compound, case, theory, remark, "core-level F 1s binding energy (from the vacuum level of the adsorbate-free surface, calibrated to one measured line) [eV]"
clean monoclinic HfO2(-111) surface, "F atom (in F4Ta; bonded to Ta, and to Hf of the surface; F-Ta 2.13 Å, F-surface Hf 2.08 Å) of reacted TaF5 (split into F4Ta (on Hf and O) and F (on Hf)), coverage 0.76 per nm²", PBEsol ΔSCF on r²SCAN+rVV10 geometries, "its lab check passed, but had no case like this; other products may be lower", 690.36
"Si(100)-(2×1), with one Cl on each dimer atom", "F atom (in F5Ta; bonded to Ta; F-Ta 1.83 Å) of reacted TaF5 (turned into ClF5Ta (with Cl from the slab, on Si)), coverage 0.85 per nm²", r²SCAN ΔSCF on r²SCAN+rVV10 geometries, "its lab check passed, but had no case like this; other products may be lower", 691.88